{"compound": "reaction CCCH2CH2C(O)O* + O* → CCCH2CHC(O)O* + OH* on the Ir(100) surface", "method": "rev-vdW-DF2", "remark": "not checked against measurements", "Δ_rE for separately adsorbed species [eV]": -0.01}
{"compound": "a-GaZnO (Ga:Zn = 1:2)", "system": "O atom (bonded to 1 Ga and 3 Zn at 1.89 to 2.09 Å), defect-free, quenched sample 7", "method": "LAK on r²SCAN geometries", "remark": "such values missed their lab check; a learned potential made the glass", "C_Q(¹⁷O) [MHz]": -1.92}
{"compound": "aqueous Zr-O scission with OH⁻ as the etching species (Zr(OH)3-OZr(OH)3 cluster for ZrO2)", "system": "6 further explicit waters, etchant at 1 mol/L, hydrolysis", "method": "ωB97M-V/SMD//B3LYP-D4", "remark": "this method missed its lab check; the change with temperature is unreliable; the metal has fewer neighbors than in many solids, so may react far more easily than its film; the metal may hold too few waters; ωB97M-V's barriers on metals are below measured ones; forms with a further bridge, which can be much lower, were left out", "Gibbs free energy barrier at 80 °C (largest rise from the reactants or any preceding minimum) [kJ mol⁻¹]": 47.6, "decadic logarithm of the Eyring–Polanyi rate per bond in s⁻¹ at 80 °C with etchant at 1 mol dm⁻³": 5.8}
{"compound": "CuAu-I ordered InGaAs2", "space_group": "P-4m2", "system": "Si on In's site next to Zn on Ga's site, In and Ga in alternate (001) planes (the real alloy is mostly random), charge 0, C1 symmetry, local vibrational mode: the 3rd highest of 3", "method": "DFT-r2SCAN", "proportion of the vibrational mode's kinetic energy localised on the silicon of the defect": 0.82, "fraction of the mode's kinetic energy on an As atom 2.43 Å from the defect's Si (larger fraction of 2 such atoms)": 0.09, "mode kinetic energy fraction on As at 2.43 Å from the defect Si atom (lower value of 2 such neighbors)": 0.05, "angle between the c axis and the displacement of the defect Si atom [deg]": 57}
{"compound": "carbon (C)", "space_group": "Fd-3m", "system": "Ru_C center, charge -1, spin 1/2, about C3v symmetry, nucleus: C with 3 C at 1.49 to 1.51 Å and 1 Ru at 1.83 Å, 1.83 Å from the atom with the most spin, mean of 3 alike", "method": "DFT-HSE06", "smallest-magnitude principal component of the carbon-13 HFC tensor [MHz]": 1.34, "middle principal component of the carbon-13 HFC tensor (ordered by magnitude) [MHz]": -4.38, "¹³C hyperfine tensor eigenvalue with the largest absolute value [MHz]": -5.46, "core-polarization correction to the ¹³C Fermi-contact hyperfine coupling [MHz]": -1.28}
{"compound": "interstitial H in amorphous In-Hf-Zn oxide (In:Hf:Zn = 3:1:2)", "system": "145-atom sample no. 2", "method": "HISS + transition-state theory with r²SCAN prefactors", "remark": "a learned potential made the glass; the activation energy is too high, to judge by measurements on In-Ga-Zn oxides", "lg(D / cm² s⁻¹) at 100 °C for q = +1": -17.7, "lg(D / cm² s⁻¹) at 200 °C for q = +1": -14.2, "lg(D / cm² s⁻¹) at 300 °C for q = +1": -12.0, "lg(D / cm² s⁻¹) at 400 °C for q = +1": -10.3}
{"compound": "HfF4(100)", "system": "ligand transfer F* + SiCl3(CH3) → Cl* + SiFCl2(CH3), which hands Cl to a top Hf atom (originally bonded to 6 F), 1.52 nm² cell", "method": "transition-state theory on r²SCAN+rVV10", "remark": "this method missed its lab check on barriers", "log10(rate/s⁻¹) per free site, from the gas at 1 Torr and 150 °C": -2.1, "log10(rate/s⁻¹) per free site, from the gas at 1 Torr and 250 °C": -1.7, "log10(rate/s⁻¹) per free site, from the gas at 1 Torr and 350 °C": -1.5, "log10 of the rate constant (s⁻¹) from the adsorbed state at 150 °C": 1.7, "log10 of the rate constant (s⁻¹) from the adsorbed state at 250 °C": 3.6, "log10 of the rate constant (s⁻¹) from the adsorbed state at 350 °C": 4.9}
{"compound": "glassy In2O3", "system": "O atom (bonded to 4 In; 2.96 Å from the defect) at interstitial H (charge -1; as H on metal; nearest metals In at 1.9 Å, In at 2.0 Å, In at 2.8 Å, In at 3.0 Å and In at 3.3 Å)", "method": "DFT-r2SCAN", "remark": "not checked against measurements; a learned potential made the glass; usually not the lowest form at this charge; without the cell's charged background, about 0.2 eV higher per unit of positive charge; with the core hole its sign may differ", "O 1s BE shift (initial state only) vs. mean O BE of the defect-free film [eV]": 0.06, "initial-state O 1s core-level shift (CLS) from the same atom's binding energy in the pristine structure [eV]": 0.13}
{"compound": "O dangling bond (backed by two Hf) near the interface of amorphous HfO2 on monolayer MoS2", "system": "1.5 Å into the amorphous HfO2 from interface 2, total charge 0, reaction: O-H + H′2 → O-H′ + HH′", "method": "RPBE", "remark": "one path at one site in one model; may include a change elsewhere in the stack; not checked against measurements", "reactant-state energy measured from the neutral passivated site and a gas-phase H2 molecule at infinite separation [eV]": 0.58, "transition state (TS) energy with the non-interacting neutral passivated defect and H2 gas molecule as the reference [eV]": 2.42, "energy of the final state with respect to the neutral passivated site alone and a free H2 molecule [eV]": 0.90}
{"compound": "4H-silicon carbide", "system": "vanadium on the Si site paired with Be on the Si site, 4H polytype, charge 0, spin 1/2, on the hexagonal site of Si and the quasi-cubic site of Si, about C1 symmetry, nucleus: Be with 3 C at 1.81 to 1.89 Å, part of the defect, 2.26 Å from the atom with the most spin", "method": "PBEsol on HSE06 geometries", "A_iso(⁹Be) [MHz]": 1.04, "⁹Be dipolar HFC constant A_dip (A∥ = A_iso + 2A_dip) [MHz]": -1.20, "quadrupole interaction constant eQV_zz/h for ⁹Be [MHz]": 1.29, "integrated spin magnetization in the atom's Voronoi volume [electrons]": 0.055}
{"compound": "rutile GeO2", "space_group": "P42/mnm", "system": "Au on Ge's site, charge -1, spin 1, about D2h symmetry, nucleus: Au with 6 O at 2.07 to 2.08 Å, part of the defect and with the most spin", "method": "r²SCAN on HSE06 geometries", "remark": "transition-metal guests' couplings missed their lab check; the orbital term is left out, and may be large", "isotropic hyperfine parameter a for ¹⁹⁷Au [MHz]": -122, "¹⁹⁷Au anisotropic hyperfine coupling b (A_∥ = a + 2b) [MHz]": -2.02}
{"compound": "the aqueous cleavage of the Zr-O bond of Zr(OH)3-OZr(OH)3 (a cluster model of ZrO2) by F⁻", "system": "3 further explicit waters, etchant at 1 mol/L, a path on which the metal first binds the new group", "method": "LC-ωPBE-D3(BJ)/SMD//B3LYP-D4", "remark": "this method missed its lab check; includes the metal's uptake of water; the metal may hold too few waters; forms with a further bridge, which can be much lower, were left out", "G_rel of the reactant complex (RC) at 25 °C, with the infinitely separated reactants set to zero [kJ mol⁻¹]": -29.7, "G(TS1) − G(separated reactants) for Zr–F formation at 25 °C [kJ mol⁻¹]": -17.7, "Gibbs energy with respect to the infinitely separated reactants of the intermediate with the bond intact and a new group other than water coordinated to the metal at 25 °C [kJ mol⁻¹]": -96.7, "G_rel(TS2) at 25 °C (Zr–O bond rupture, isolated reactants = 0) [kJ mol⁻¹]": -43.5}